formula, symmetry, case, functional, remark, result
zincblende CdS, F-43m, "(110) surface, 10.4 Å film", PBE, -, surface energy 0.36 J/m2
TaSiC2, P3m1, "(11-20) surface, 9.6 Å film", PBEsol, -, mean distance to the nearest neighbour 1.910 Å; distance between the film's outermost nuclei 8.226 Å; shortest distance between two atoms 1.809 Å
ordered CdSe0.5Te0.5, P3m1, "(11-20) surface, 8.8 Å film", PBEsol, -, electron affinity 3.99 eV
PtNiGeSi, Pmc21, "(010) surface, 18.0 Å film", PBEsol, -, work function 4.61 eV
chalcopyrite AgInSe2, -, "(110) surface, 13.1 Å film", r2SCAN, -, ionization energy 5.83 eV
VSe, P63/mmc, "(11-20) surface, 7.3 Å film", PW91, not the ground state, net magnetic moment 0.97 μB/atom
Au5Sn, R32, "Al_Sn defect, 1 in 4", LDA, doubtful, density of states within about 0.4 eV of the Fermi level 0.289 states/eV per atom
TiSnS4, C2/m, "2D slab, 1 layer", optB88-vdW, -, density of states within about 0.2 eV of the Fermi level 0.172 states/eV per atom
SnGeSi6O16, C2, -, r2SCAN, -, lattice constant a 15.78 Å; lattice constant b 7.110 Å; lattice constant c 7.139 Å
ordered Hf0.5Ti0.5N, P4/mmm, -, PET-MAD-S 1.6 (machine-learned potential), -, volume 10.7 Å³/atom
GeSiCSn, R3m, -, r2SCAN, -, density of states within about 0.4 eV of the Fermi level 0.033 states/eV per atom
NbWS3Se, P3m1, "As_S defect (site 3 of 3), 8.33% As", PBE+D3(BJ), doubtful, density of states within about 0.4 eV of the Fermi level 0.492 states/eV per atom